First-principles data

r2SCAN meta-GGA predicts that a Zn atom (bonded to 4 O; 3.60 Å from the defect) at an O vacancy (charge +2; the missing O was bonded to 3 In and 1 Ga; nearest metals In at 2.0 Å, Ga at 2.2 Å, In at 2.4 Å, In at 2.8 Å and Zn at 3.5 Å) in low-density a-InGaZnO4 (ρ = 4.75 g/cm³) (remark: such values missed their lab check; a learned potential made the glass; the sign means little, as η is near 1) has a C_Q(⁶⁷Zn) of -25.3 MHz and an asymmetry parameter of the nuclear quadrupole interaction of 0.96.